[ωB97M-V//ωB97X-D3(BJ)] gaseous PtOBr2, name: dibromooxoplatinum (remark: not checked against measurements; a ground state's spin is unsure): IE_ad = 9.61 eV, EA_v = 3.69 eV, EA_ad = 3.90 eV
[ωB97M-V//ωB97X-D3(BJ)] gaseous SbMe(NHMe), name: methyl(methylamido)antimony (remark: not checked against measurements): IE_ad = 6.57 eV
[B2GP-PLYP-D3(BJ)//ωB97X-D3(BJ)] gaseous GaH(NMe2)2, name: bis(dimethylamido)hydridogallium (remark: not checked against measurements): IE_ad = 7.45 eV
[r2SCAN-D4//ωB97X-D3(BJ)] gaseous ZnMeI, name: iodo(methyl)zinc (remark: not checked against measurements): IE_ad = 9.33 eV, EA_ad = 0.47 eV
[r2SCAN-D4//ωB97X-D3(BJ)] gaseous GaMe2(NMe2), name: (dimethylamido)dimethylgallium (remark: not checked against measurements): IE_ad = 7.24 eV
[ωB97M-V//ωB97X-D3(BJ)] gaseous FeBr(CO)3, name: bromotricarbonyliron (remark: not checked against measurements; far from the other functionals; a ground state's spin is unsure): IE_ad = 7.46 eV
[CCSD(T)//ωB97X-D3(BJ)] gaseous GaF2Br, name: bromodifluorogallium (remark: not checked against measurements): IE_ad = 11.41 eV, EA_v = 0.61 eV, EA_ad = 1.83 eV, vertical detachment energy of the anion = 3.18 eV
[ωB97M-V//ωB97X-D3(BJ)] gaseous MoCl(CO)5, name: pentacarbonylchloromolybdenum (remark: not checked against measurements; far from the other functionals): IE_ad = 7.66 eV
[ωB97M-V//ωB97X-D3(BJ)] gaseous Ph, name: phenyl radical: IE_ad = 8.08 eV, EA_ad = 1.12 eV
[r2SCAN-D4//ωB97X-D3(BJ)] gaseous Fe(chd)(CO)2, name: dicarbonyl(1,3-cyclohexadiene)iron (remark: not checked against measurements; a ground state's spin is unsure): IE_ad = 6.55 eV, EA_v = 1.29 eV
[ωB97M-V//ωB97X-D3(BJ)] gaseous SnCl(NMe2)2, name: chlorobis(dimethylamido)tin (remark: not checked against measurements; a ground state's spin is unsure): IE_ad = 6.96 eV
[r2SCAN-D4//ωB97X-D3(BJ)] gaseous Al(iBu)Cl2, name: dichloro(isobutyl)aluminium: IE_ad = 8.97 eV
[ωB97M-V//ωB97X-D3(BJ)] gaseous Zr(SiH3)(OMe)2, name: dimethoxo(silyl)zirconium (remark: not checked against measurements): IE_ad = 6.13 eV
[B2GP-PLYP-D3(BJ)//ωB97X-D3(BJ)] gaseous FeCp(NH2), name: amido(cyclopentadienyl)iron (remark: not checked against measurements; spin-contaminated; a structure keeps a stray imaginary mode): IE_ad = 7.60 eV
[ωB97M-V//ωB97X-D3(BJ)] gaseous YCl2(NH3), name: amminedichloroyttrium (remark: not checked against measurements): IE_ad = 5.54 eV
[r2SCAN-D4//ωB97X-D3(BJ)] gaseous CrBr3, name: chromium tribromide (remark: not checked against measurements; a ground state's spin is unsure): IE_ad = 9.27 eV